Computed values

Compound & Space group & Case & Method & Remark & Result \\
\hline
Zr5Ti3Co2Ag6 & #107 & - & r2SCAN meta-GGA & - & net magnetic moment 0.31 μB per atom \\
La2Hf2O7 & #12 & - & DD-PBE0 & - & calculated smallest direct gap 6.700 eV \\
SnMo3Se3Te5 & #156 & - & DFT-LDA & - & density of states within about 0.4 eV of the Fermi level 0.253 states/eV per atom \\
Ge5Si4C3 & #6 & - & MS2 & doubtful: it includes the strain energy of another functional's geometry & formation energy 0.43 eV per atom \\
AlBN2 & P3m1 & - & DFT-LDA & - & calculated smallest direct gap 2.008 eV \\
CrC2 & #191 & - & OFR2 & not the ground state & density of states within about 0.2 eV of the Fermi level 0.365 states/eV per atom; mean Fermi velocity 4.032 10⁵ m/s; spin polarisation near the Fermi level -4.75 %; largest spin moment on one atom 2.246 μB \\
Cr3C2 & #63 & -1.2% uniaxial strain along [010] & MACE-MPA-0 (machine-learned potential) & - & energy relative to the unstrained cell 1.144 meV/atom; uniaxial stress, positive in tension -3.551 GPa \\
Cr6CoAl & P4/mmm & - & DFT (PBEsol) & doubtful & net magnetic moment 0.51 μB per atom \\
BaIr2Ga5 & #71 & - & MACE-MPA-0 (machine-learned potential) & without LO-TO splitting & highest zone-center phonon frequency 312 cm⁻¹ \\
FeCo2Ga & Fm-3m & - & HSE06 hybrid DFT & doubtful: the cells may be in different spin or electronic states, so their differences needn't come from the stated change & shear modulus (Hill average) 65.13 GPa; Young's modulus (Hill average) 160.2 GPa; elastic constant C11 141.8 GPa; elastic constant C12 77.12 GPa; elastic constant C44 103.8 GPa \\
Pb2SnCdTe4 & #166 & - & SevenNet-0 (machine-learned potential) & without LO-TO splitting & highest zone-center phonon frequency 133 cm⁻¹ \\
AsSe & #14 & +1% uniaxial strain along [010] & SCAN0 & - & calculated smallest direct gap 2.965 eV \\